Calculated properties

SnGeSSe₃ in P3m1, No. 156, neutral interstitial Ge, 24-atom cell; PBE+D3(BJ); calculated gap between filled and empty levels 0.000 eV
tetragonal GeO₂, P replacing O, 1 in 16; r2SCAN0; calculated gap between filled and empty levels 2.360 eV; net spin moment of the cell 0.999 μB; largest spin moment on one atom 0.453 μB
2-MnP4 in P-1, Fe substituting for Mn, 25% Fe; LDA (remark: doubtful: the moment doesn't fit the electron count, so bands are partly filled on this k-mesh); calculated gap between filled and empty levels 0.000 eV
W₄S₅Se₃ in Pm, No. 6, neutral interstitial W, 24-atom cell; PBE; calculated gap between filled and empty levels 0.000 eV
InAlPSb in Pmm2, No. 25, neutral Sb-site vacancy, 32-atom cell; PBE; calculated gap between filled and empty levels 0.000 eV
In4GaAs5 in Cm, neutral As vacancy (site 2 of 5), 30-atom cell; PBEsol; calculated gap between filled and empty levels 0.000 eV
GeSi3 in Pmn21, neutral Ge vacancy, under +1.5% of biaxial strain in the (001) plane, 32-atom cell; vdW-DF-C09; calculated gap between filled and empty levels 0.000 eV
Ga6P2AsSb3 in Pm, neutral As-on-P antisite (site 1 of 2), 24-atom cell; LDA; calculated gap between filled and empty levels 0.000 eV
anatase HfO₂, Pd replacing Hf, 1 in 10; HSE06@PBE; calculated gap between filled and empty levels 3.338 eV
BaPbTi₂O₆ in I4mm, No. 107, neutral interstitial Li, 30-atom cell; PBE; calculated gap between filled and empty levels 0.000 eV
Ga₄TeSe₃ in P3m1, No. 156, neutral interstitial H, 32-atom cell; rev-vdW-DF2; calculated gap between filled and empty levels 0.000 eV
B₂NP in P3m1, No. 156, Ge replacing P, 11.1% Ge; PBEsol; calculated gap between filled and empty levels 0.000 eV
Ga₂NAs in P3m1, No. 156, S replacing N (site 2 of 2), 1 in 8; LDA; calculated gap between filled and empty levels 0.000 eV
GeTe, Ga replacing Ge in a sheet, 25% Ga; LDA; calculated gap between filled and empty levels 0.000 eV
Hf₄Ni₄PbSi₃ in P4̄3m, No. 215, neutral Hf-site vacancy (site 1 of 2), 24-atom cell; mBJ; calculated gap between filled and empty levels 0.000 eV
Mo2SSe3 in P3m1, In substituting for Mo (next to 6 Se), under -0.75% of biaxial strain in the (0001) plane, 12.5% In; r2SCAN (remark: doubtful: the moment doesn't fit the electron count, so bands are partly filled on this k-mesh); calculated gap between filled and empty levels 0.000 eV
Cd3Hg3STe5 in Cm, Cu substituting for Hg (site 1 of 3), 1 in 9; LDA; calculated gap between filled and empty levels 0.000 eV
SnSi₄ in Cm, No. 8, neutral Si-site vacancy (site 7 of 8), 30-atom cell; PBE; calculated gap between filled and empty levels 0.000 eV
GeSi₉ in R3m, No. 160, neutral Si-site vacancy (site 1 of 9), 30-atom cell; GFN1-xTB (tight binding); calculated gap between filled and empty levels 0.000 eV
Cu₂ZnSnS₄ in I4̄, No. 82, Ga replacing Sn, 1 in 4; r2SCAN; calculated gap between filled and empty levels 0.000 eV
MnCoF₄ in Cmm2, No. 35, Cl replacing F (next to 2 Co and 1 Mn), 1 in 16; HSEsol; calculated gap between filled and empty levels 3.872 eV; net spin moment of the cell 0.000 μB; largest spin moment on one atom 4.646 μB
Ga3P2As in I-4m2, neutral As vacancy, 30-atom cell; PBE+D2; calculated gap between filled and empty levels 0.000 eV
Mg₃Zn₃Se₅O in R3, No. 146, neutral Zn-site vacancy (site 1 of 3), 24-atom cell; r2SCAN; calculated gap between filled and empty levels 0.000 eV
NbSSe, neutral S-site vacancy in a sheet, 36-atom cell; PBEsol; calculated gap between filled and empty levels 0.000 eV
WMoSTe₃ in P3m1, No. 156, In replacing Mo, 1 in 4; HSE06 (remark: doubtful: the moment doesn't fit the electron count, so bands are partly filled on this k-mesh); calculated gap between filled and empty levels 0.000 eV; net spin moment of the cell 1.5 μB; largest spin moment on one atom 0.346 μB
WMoS2Te2 in P-6m2; HSE06; calculated gap between filled and empty levels 0.121 eV
SnGeSi₈ in R3m, No. 160, Al replacing Sn, 1 in 4; PBE (remark: doubtful: the moment doesn't fit the electron count, so bands are partly filled on this k-mesh); calculated gap between filled and empty levels 0.000 eV
MoSe₂, P replacing Se in a sheet, 7.14% P; PBE0@PBE; calculated gap between filled and empty levels 1.074 eV
ZrSiC₂ in P3m1, No. 156, La replacing Zr (site 1 of 2), 1 in 8; HSE06@PBE; calculated gap between filled and empty levels 0.619 eV; net spin moment of the cell 1 μB; largest spin moment on one atom 0.178 μB
WMoSe4 in P-6m2, Sb substituting for Mo, under +2.4% of biaxial strain in the (0001) plane, 1 in 4; LDA (remark: doubtful: the moment doesn't fit the electron count, so bands are partly filled on this k-mesh); calculated gap between filled and empty levels 0.000 eV
WMoSe₃Te in Imm2, No. 44, neutral W-site vacancy (next to 2 Se and 4 Te), 24-atom cell; PBE+D3(BJ); calculated gap between filled and empty levels 0.000 eV
EuPb₃Te₄ in Pm3̄m, No. 221; PBE; calculated gap between filled and empty levels 0.000 eV